Calculated properties

Calculations on a neutral nitrogen monovacancy (next to 3 Cr and 3 Ti) in rhombohedral CCrN₄Ti₄ in R3̄m, No. 166 (supercell size: 40 atoms, reference: pure elements) with DFT (PBEsol) yield a formation energy of 1.80 eV.
With DFT (LDA), we obtain for a neutral Sr vacancy in Sr2SnO4 in Pbam (28-atom cell, from the pure elements) (remark: doubtful: it includes the strain energy of another functional's geometry) a formation energy of 9.54 eV.
Calculations on a neutral oxygen monovacancy in rhombohedral LaOSbZn in R3̄m, No. 166 (supercell of 32 atoms) with DFT (r2SCAN) yield a mean radial displacement of the defect's first coordination shell (positive outward) of 0.143 Å and a largest displacement magnitude among host-lattice atoms of 0.172 Å.
With r2SCAN+rVV10, we obtain for a neutral oxygen monovacancy (4-fold site) in trigonal BaFeO₈S₂ in P3̄, No. 147 (supercell of 36 atoms) a total spin magnetic moment of the cell of 12 μB and a maximum local spin moment of 3.547 μB.
With DFT (LDA), we obtain for the hexagonal intermetallic Co₂PdNi (112̄0) surface in P6̄m2, No. 187 (7.7 Å thick film) (remark: doubtful: it includes the strain energy of another functional's geometry) a γ_surf of 2.42 J/m^2.
Calculations on the (112̄0) facet of rhombohedral MgZrO₃ (magnesium zirconium oxide) in R3̄, No. 148 (5.3 Å thick film) with HISS yield an electron affinity (EA) of 2.07 eV.
Calculations on a (010)-cut slab of CaPb₂Te₃ (calcium lead telluride) (about 10 Å thick, with zinc in place of the outermost calcium) with HISS yield a theoretical min. direct gap of 0.896 eV.
Calculations on a neutral iron monovacancy (14-fold site) in tetragonal UFe₅Si₃ (uranium iron silicide) in P4/mmm, No. 123 (supercell size: 36 atoms, reference: pure elements) with MACE-MPA-0 (machine-learned potential) yield a formation energy of 1.68 eV.
Calculations on the tetragonal intermetallic MgZrAg (100) surface in P4/nmm, No. 129 (11.5 Å thick film) with r2SCAN+SOC (remark: doubtful: it includes the strain energy of another functional's geometry) yield a γ_surf of 1.43 J/m^2.
With DFT (PBEsol), we obtain for Cu2Al2S3Te in C2 an electron effective mass of 0.22 m₀.
With AM05, we obtain for the tetragonal intermetallic La₂Zn₂In (100) surface in P4/mbm, No. 127 (10.8 Å thick film) a density of states within about 0.2 eV of the Fermi energy of 0.872 states/eV per atom.
Calculations on SrInAlTe4 in P4/nbm with DFT (PBEsol) yield a hole effective mass m_h* harmonically averaged over directions of 0.542 m₀.
Calculations on neutral antisite manganese on the platinum sublattice (site 3 of 3) in monoclinic intermetallic MnPt₅ in C2/m, No. 12 (Mn-rich case, periodic cell with 36 atoms) with DFT (LDA) (remark: doubtful: it includes the strain energy of another functional's geometry) yield a formation energy of -0.52 eV.
Calculations on the (100) surface of In2GeTe6 in C2/c (12.4 Å film) with DFT (PBEsol) yield a theoretical E_g of 0.27 eV.
Calculations on Al6B2N2AsP5 in P1 with DFT (r2SCAN) yield a hole effective mass m_h* harmonically averaged over directions of 0.351 m₀ and a ΔE_mix vs. Cm Al₃BNP₃ and Cm Al₃BNAs₃ of -20.05 meV/atom.
With hybrid DFT (HSE06), we obtain for the (001) facet of orthorhombic ZnO (zinc oxide) in Pnma, No. 62 (7.8 Å thick film) an average nearest-neighbor distance ⟨d_NN⟩ of 1.899 Å, a slab thickness d between the centres of the outermost atoms of 4.807 Å and a shortest nearest-neighbor distance of 1.899 Å.
With DFT (PBEsol), we obtain for a (001)-cut slab of HfTi₂Sb (hafnium titanium antimonide) (thickness ≈ 8 Å, indices referred to the ordered cell, Nb substituted for the outermost Ti) a density of states within about 0.2 eV of the Fermi energy of 1.039 states/eV per atom.
Calculations on copper incorporated on the tin sublattice in monoclinic Ge₅SeSnTe₅ in Pm, No. 6 (substituted fraction x = 1/4) with DFT (LDA) (remark: doubtful: it includes the strain energy of another functional's geometry) yield an energy of substitution of 0.78 eV.
With MACE-MPA-0 (machine-learned potential), we obtain for zinc incorporated on the palladium sublattice in tetragonal intermetallic La₄PdAg₃ in P4/mmm, No. 123 (substituted fraction x = 1/4) an energy of substitution of 0.90 eV.
With DFT (r2SCAN), we obtain for the trigonal intermetallic PdNiSn₂ (101̄0) surface in P3̄m1, No. 164 (10.4 Å thick film) a γ_surf of 1.09 J/m^2.
With r2SCAN+SOC, we obtain for MgY3Zn4 in R-3m a density of states within about 0.4 eV of the Fermi energy of 0.566 states/eV per atom.
With r2SCAN+rVV10, we obtain for hexagonal AsNV₂ in P6₃/mmc, No. 194 a theoretical E_g of 0.00 eV.
Calculations on the (110) surface of Ag7Al3 in Pmm2 (9.4 Å film) with DFT (LDA) yield a density of states within about 0.2 eV of the Fermi energy of 0.335 states/eV per atom.
Calculations on the monoclinic intermetallic Pd₃Ni₇ (100) surface in C2/m, No. 12 (19.1 Å thick film) with hybrid DFT (HSE06) (remark: doubtful: the cells may be in different spin or electronic states, so their differences needn't come from the stated change) yield a magnetic moment of 0.73 μB/atom.
With SOGGA, we obtain for the tetragonal intermetallic CaCuSn (100) surface in P4/nmm, No. 129 (6.7 Å thick film) (remark: doubtful: it includes the strain energy of another functional's geometry) a γ_surf of 0.99 J/m^2.
Calculations on monoclinic Cl₄F₄Ge₂Sn in C2/m, No. 12 with DFT (LDA) (remark: doubtful: it includes the strain energy of another functional's geometry) yield an E_f of -1.71 eV atom⁻¹.
Calculations on a two-dimensional crystal of monoclinic FInSe in C2/m, No. 12 (layer count 2) with r2SCAN+D3(BJ) yield an electron affinity (EA) of 4.41 eV.
Calculations on the (100) facet of tetragonal SrPdAgSi₂ (strontium palladium silver silicide) in I4̄m2, No. 119 (8.7 Å thick film) with r2SCAN+rVV10 yield a work function of 3.83 eV.
With rVV10, we obtain for a neutral vacancy (site 1 of 4) in orthorhombic Se in P2₁2₁2₁, No. 19 (supercell size: 32 atoms, reference: pure elements) a formation energy of 0.20 eV.
Calculations on the tetragonal intermetallic TaNbMo₂ (110) surface in P4/mmm, No. 123 (9.0 Å thick film) with HSEsol+SOC (remark: doubtful: it includes the strain energy of another functional's geometry) yield a γ_surf of 3.10 J/m^2.
With hybrid DFT (HSE06), we obtain for rhombohedral AlGa₃N₃P in R3m, No. 160 a theoretical largest energy gap near the Fermi level of 0.928 eV and a theoretical HOMO-LUMO gap of 0.928 eV.
With WC, we obtain for the trigonal Cl₆CsLiTe (112̄0) surface in P312, No. 149 (9.9 Å thick film) (remark: doubtful: it includes the strain energy of another functional's geometry) a γ_surf of 0.23 J/m^2.